1. tetragonal LaSeS [P4/nmm, #129]: r2SCAN elastic constant C11 132 GPa, elastic constant C12 59.3 GPa, elastic constant C13 43.1 GPa, elastic constant C33 147 GPa, elastic constant C44 38.3 GPa, elastic constant C66 26.2 GPa
2. hexagonal Ba₂Mg₆Si₃ [P6̄2m, #189]: r2SCAN unscreened Drude ħω_p 2.12 eV, lowest bare plasma energy over all polarisations 1.61 eV, lowest-energy plasmon 11.33 eV, αs (opaque sample) 52 %, T_lum (film thickness 10 nm) 20 %, width of the photon-energy range with hyperbolic dispersion 0.00 eV
3. orthorhombic SrCaAuAl [Amm2, #38]: r2SCAN N_4d(EF) of Sr in states/(eV·Sr atom) 0.82, N_3d(EF) of Ca in states/(eV·Ca atom) 0.58, N_5d(EF) of Au in states/(eV·Au atom) 0.082, N_3p(EF) of Al in states/(eV·Al atom) 0.94
4. monoclinic La₆P₂N [P2₁/c, #14]: r²SCAN+rVV10 mean atomic volume 27.4 Å³/atom
5. orthorhombic CaYNi₂Al₄ [Amm2, #38]: r2SCAN zz component of the Ca electric-field-gradient tensor in its principal axis system -2.83 ×10²¹ V/m², asymmetry parameter of the electric field gradient at Ca 0.62, Ca quadrupolar coupling constant CQ (absolute value) 2.79 MHz, highest Ca NQR frequency 0.573 MHz, zz component of the Y electric-field-gradient tensor in its principal axis system -8.49 ×10²¹ V/m², asymmetry parameter of the electric field gradient at Y 0.93
6. tetragonal YAuO [P4/nmm, #129]: r2SCAN N_4d(EF) of Y in states/(eV·Y atom) 0.036, N_5d(EF) of Au in states/(eV·Au atom) 0.013, N_2p(EF) of O in states/(eV·O atom) 0.014
7. rhombohedral ordered Rb₀.₂₅K₀.₇₅TlCl₂ [R3̄m, #166]: r²SCAN+rVV10 shortest K–Cl bond length 3.13 Å, shortest Tl–Cl bond length 3.16 Å, shortest Rb–Cl bond length 3.19 Å
8. orthorhombic Zr₂NbAl [Cmcm, #63]: r2SCAN bulk modulus K 118 GPa